Simulation summary

DFT (r2SCAN) gives rhombohedral Mg7S5Se2 (R-3m, No. 166) (under biaxial strain of -2.4% in the (0001) plane) a mean atomic volume of 17.7 Å^3/atom.